{"formula": "GeSi₅N₈", "sg": "Pm", "case": "Bi_Si center (site 5 of 5), on 1 of 15 sublattice sites", "xc": "r2SCAN+rVV10", "remark": "doubtful: it includes the strain energy of another functional's geometry", "substitution energy [eV]": 8.42}
{"formula": "Pb₃SSeTe", "sg": "P3m1", "xc": "DFT-r2SCAN", "mean electron mass [electron masses]": 0.16}